Calculated properties

[LAK with a full core hole on r2SCAN geometries] amorphous In-Ga oxide (In:Ga = 3:1), O atom (neighbours In at 2.06 Å (which has 5 O), In at 2.09 Å (4 O), In at 2.14 Å (6 O); 3.53 Å from the defect) at an O vacancy (charge +2; the missing O was bonded to 3 In; nearest metals In at 2.5 Å, In at 2.6 Å, In at 2.9 Å, Ga at 3.1 Å and In at 3.2 Å) (remark: such values missed their lab check; a learned potential made the glass; includes a lasting rearrangement of the glass): shift in the O K-edge absorption threshold with respect to the same atom without the defect = -0.26 eV, change in oxygen K-edge X-ray absorption centroid energy from that of the same atom without the defect = -0.09 eV
[HSE06 hybrid DFT] interstitial H near the interface of amorphous Al2O3 on β-Ga2O3(-201), 4.7 Å into the amorphous Al2O3 from interface 1, bonded to 1 O at charge +1, bonded to 2 Al at charge -1 (remark: one site in one model; one charge is only metastable; its depth differs with its charge; this method missed its lab check): ε(+1/0) above the β-Ga₂O₃ valence band maximum = 6.78 eV, transition level below conduction band of β-Ga2O3 (+1/0) = -2.58 eV, +1/0 trap level above the valence band edge of amorphous Al₂O₃ = 6.10 eV, separation between the amorphous Al₂O₃ conduction-band edge and the +1/0 trap level, E_C − E_t = -0.66 eV